intermetallic PdNi₂Al₃ (space group P4/mmm, no. 123), (110) surface, thickness t = 6.2 Å
functional: HSE06
computed energy gap: 0.00 eV

ordered Ba₀.₅Sr₀.₅Mg₂ (space group F4̄3m, no. 216), neutral native Ba interstitial, periodic cell with 24 atoms
functional: r2SCAN+SOC
electronic density of states near the Fermi level (within about 0.4 eV): 0.713 states/eV per atom

intermetallic CoNiCu (space group P4/nmm, no. 129), (100) surface, thickness t = 3.7 Å
functional: LDA
remark: doubtful: it includes the strain energy of another functional's geometry
surface energy σ: 3.17 J m⁻²

Y₅SiSe₄ (space group I4/m, no. 87)
functional: HSE06
computed energy gap: 0.00 eV

platinum titanium niobium sulfide PtTiNb₂S₈ (space group P3m1, no. 156), Hf dopant on a Nb site (site 2 of 2), 1/8 substitution
functional: HSE06+D3(BJ)
energy of substitution: -1.64 eV

strontium osmium hydride Sr₂OsH₆ (space group Fm3̄m, no. 225), (110) surface, thickness t = 10.7 Å
functional: BLYP
electron affinity: 1.89 eV

Mg5Zn3O8 (space group F222), neutral O vacancy (site 1 of 3), 32-atom cell
functional: HSE06
computed largest energy gap near the Fermi level: 3.334 eV
computed energy gap between occupied and unoccupied states: 3.334 eV

tungsten molybdenum chromium nitride W₃MoCrN₅ (space group P3m1, no. 156)
functional: GGA-PBEsol
electronic density of states near the Fermi level (within about 0.4 eV): 0.616 states/eV per atom

intermetallic LaYAg₂ (space group Fm3̄m, no. 225), (110) surface, thickness t = 13.0 Å
functional: GGA-PBEsol
work function: 3.04 eV

intermetallic CoPt₃Cu₂ (space group Pmm2, no. 25)
functional: r²SCAN
electronic density of states near the Fermi level (within about 0.4 eV): 0.790 states/eV per atom
degree of spin polarisation around E_F: -28.96 %
maximum site-projected spin moment: 2.173 Bohr magnetons

titanium nickel nitride Ti₆Ni₂N (space group C2/m, no. 12)
functional: r²SCAN
length of lattice vector a: 10.18 Å
b lattice parameter: 3.006 Å
cell parameter along the c axis: 8.246 Å
density: 5.513 g/cm3
avg. NN distance r_NN: 2.234 Å
conventional unit-cell parameter β: 90.95 degrees

intermetallic MgScPt (space group P6̄2m, no. 189)
functional: HSE03
electronic density of states near the Fermi level (within about 0.2 eV): 0.605 states/eV per atom